Simulation summary

r2SCAN+SOC run on CaTiO3 [P4mm] (remark: doubtful) finished: hole mass (harmonic mean over directions) = 1.315 m_e
optB88-vdW run on As2Te2ClI [P3m1] finished: volume = 30.6 Å³ per atom
PET-MAD-S 1.6 (machine-learned potential) run on NaBiS2 [I4_1/amd], (001) biaxial strain, ε = -1% finished: energy relative to the unstrained cell = 2.356 meV/atom, mean in-plane stress, positive in tension = -1.651 GPa
r2SCAN run on Zr6CN5 [P2/m], +3.6% strain along the [100] axis, no transverse cell relaxation finished: mean distance to the nearest neighbour = 2.309 Å, shortest distance from N to its first shell of neighbours = 2.294 Å, longest distance from N to its first shell of neighbours = 2.404 Å